* orthorhombic Ca2MgNi2O6 (Amm2, orthorhombic): DFT (PBEsol) (remark: doubtful: the cell and its end members may not have kept one structure) energy of mixing from Ca3Ni2O6 and Mg3Ni2O6 in the I4/mmm structure 1.307 meV/atom